* Y2Hf3C4P in R3m: PBE density of states within about 0.2 eV of the Fermi energy 0.274 states/eV per atom
* BaPd2PGe in P4mm: SCAN density of states within about 0.2 eV of the Fermi energy 0.341 states/eV per atom
* phi-AgIn2, under biaxial strain of +1.2% in the (100) plane: PBE density of states within about 0.2 eV of the Fermi energy 0.422 states/eV per atom, direction-averaged in-plane stress σ_ip (positive for tension) 0.893 GPa
* D022 VAl3 in I4/mmm, +3.6% biaxial strain in the (001) plane, other dimensions held: LDA density of states within about 0.2 eV of the Fermi energy 0.277 states/eV per atom, avg. Fermi velocity v_F 1.886 10⁵ m/s, ΔE vs. the undeformed cell 36.31 meV per atom, direction-averaged in-plane stress σ_ip (positive for tension) 10.58 GPa
* MgSiP2 in R-3m: PBE density of states within about 0.2 eV of the Fermi energy 0.385 states/eV per atom, avg. Fermi velocity v_F 5.577 10⁵ m/s
* ZnSiN2 in P-6m2: PBE+D4 density of states within about 0.2 eV of the Fermi energy 0.272 states/eV per atom, avg. Fermi velocity v_F 5.127 10⁵ m/s
* MnB2VO6 in R-3, +1.12% shear strain between [11-20] and [1-100]: PBEsol density of states within about 0.2 eV of the Fermi energy 0.435 states/eV per atom, DOS spin polarization near E_F 100 %, largest on-site spin moment 4.108 μB, ΔE vs. the undeformed cell 0.349 meV per atom, τ_shear 1.131 GPa
* TaV2CN2 in Amm2, in the unit cell of TaW2CN2: r2SCAN density of states within about 0.2 eV of the Fermi energy 0.667 states/eV per atom